First-principles data

β-silicon carbide, Sb on the Si site, net charge +1 per defect, number density 1 x 10^20/cm^3, scattering by free charge carriers excluded | PBEsol (partly with r2SCAN force constants) + T-matrix and Boltzmann transport (remark: the same calculation in r2SCAN missed its lab check on dopants that give free carriers; the defect's scattering is probably a little low; may not be converged in the phonon mesh; from a small supercell, whose images affect the defect strongly) | phonon thermal conductivity kph at 300 K for a Casimir length of 20 nm: 30.3 W m-1 K-1 | phonon thermal conductivity kph at 300 K for a Casimir length of 100 nm: 66.2 W m-1 K-1 | phonon thermal conductivity kph at 300 K for a Casimir length of 1000 nm: 104 W m-1 K-1